Computed values

Q: What does LAK give for CaHg3 in P63/mmc (r2SCAN structure)?
A: The ballistic conductance per area (across the (0001) plane) is 0.661 ×10¹⁵ S/m², the ballistic conductance per area (across the (10-10) plane) is 0.568 ×10¹⁵ S/m², the ballistic conductance per area (across the (11-20) plane) is 0.587 ×10¹⁵ S/m² and the ballistic conductance per area (across the (10-11) plane) is 0.639 ×10¹⁵ S/m².